According to r2SCAN+rVV10, the reaction O-Co(acac)2* + H2O → O-Co(OH)(acac)* + Hacac (co-reactant's ligand exchange; following O-H* + Co(acac)3 → O-Co(acac)2* + Hacac; the grafted Co is bonded to one O and one OH of the surface) on low-cristobalite SiO₂(101) with 4.9 single silanol groups per square nanometre (1.63 nm² supercell) has a net Bader charge of the reacting Co atom at the saddle point of 1.56 e.